First-principles data

1. monoclinic P21/c Hf₀.₂₅Zr₀.₇₅O₂ doped with 3.12% Ge on the cation sites, unstressed, disorder represented by a single Zr₂₄Hf₇GeO₆₄ quasirandom cell: HSE06 (remark: not checked against measurements) ε∞ (mean) 4.45
2. P42/nmc tetragonal HfO₂, La on 6.25% of cation sites, compensating O vacancies on 1.56% of O sites, in-plane lattice fixed to the polar phase's (111) plane at +2% biaxial strain, most stable orientation of this phase, one Hf₃₀La₂O₆₃ special quasirandom structure: r²SCAN+rVV10 (remark: not checked against measurements; the tetragonal cell is distorted, and is tetragonal only on average) ε∞ (mean) 4.67
3. P42/nmc tetragonal HfO₂, Mg on 6.25% of cation sites, compensating O vacancies on 3.12% of O sites, in-plane lattice fixed to the polar phase's (111) plane at +2% biaxial strain, most stable orientation of this phase, one Hf₃₀Mg₂O₆₂ special quasirandom structure: PBEsol (remark: not checked against measurements; the tetragonal cell is distorted, and is tetragonal only on average) ε∞ (mean) 4.98
4. vacancy-compensated Ba-doped Pca2₁ HfO₂, Ba on 3.12% of cation sites and vacancies on 1.56% of O sites, unstressed, disorder represented by a single Hf₃₁BaO₆₃ quasirandom cell: r2SCAN (remark: not checked against measurements) ε∞ (mean) 4.68